Computed values

[PBEsol] AlNaSi [No. 129], Al_Na× defect, pure-element reservoirs, 24-atom supercell: formation energy E_f = 1.29 eV
[HSE06] Mo4W3Ta [No. 10]: DOS near E_F (about ±0.4 eV) = 0.358 states/eV per atom
[vdW-DF-cx] Pd3Ag [P63/mmc], (0001) surface, 9.1 Å film (remark: doubtful: it includes the strain energy of another functional's geometry): E_surf = 1.66 J/m2
[r²SCAN] B2 IrAl [Pm-3m], Pt substituting for Ir, 1 in 16: substitutional energy = 0.62 eV
[LDA] calcium nitride hydride [No. 227]: calculated energy gap = 1.46 eV
[LDA] SnCuBa [No. 187], Ag_Cu defect, 1-in-8 replacement (remark: doubtful: it includes the strain energy of another functional's geometry): substitutional energy = -0.28 eV
[LDA] Ga3InN2As2 [No. 160], (11-20) facet, t_film = 7.2 Å (remark: doubtful: it includes the strain energy of another functional's geometry): E_surf = 0.20 J/m2
[TASK] vanadium(V) oxide [No. 9], H_i× defect, simulation box of 28 atoms: M_tot per cell = 1 Bohr magnetons, largest atomic spin magnetic moment = 0.554 Bohr magnetons
[PBEsol+SOC] VPd5 [Cmmm]: magnetic moment per atom = 0.14 μB/atom
[HSE06] Cr3Si-type PtTa3, Al_Pt defect, 1-in-8 replacement: substitutional energy = 0.52 eV
[optB88-vdW] GaCu2AgS4 [No. 31], Ag_Ga× defect, simulation box of 32 atoms: DOS near E_F (about ±0.4 eV) = 0.671 states/eV per atom
[r²SCAN] MgCd3Zn2O6 [Pm], Fe substituting for Zn (site 1 of 2), 1 in 4 (remark: doubtful: the moment doesn't fit the electron count, so bands are partly filled on this k-mesh): M_tot per cell = 4.875 Bohr magnetons, largest atomic spin magnetic moment = 3.774 Bohr magnetons
[vdW-DF3-opt1] BaAsF [No. 12]: DOS near E_F (about ±0.2 eV) = 0.108 states/eV per atom
[r²SCAN] chalcopyrite cadmium tin phosphide, Se_P defect, 1-in-16 replacement: cell length a = 5.949 Å, lattice constant c = 11.72 Å, avg. dopant–NN distance (4 neighbors) = 2.716 Å, relative variation of the volume per atom = 1.527 %
[HSE06] CoFe3Nb2 [No. 166], Pt_Co defect, 1-in-4 replacement: substitutional energy = -1.21 eV
[r²SCAN] LaBa8 [No. 139], Va_Ba× defect (next to 11 Ba and 1 La), in the lanthanum-rich limit, using a cell of 27 atoms: formation energy E_f = 1.23 eV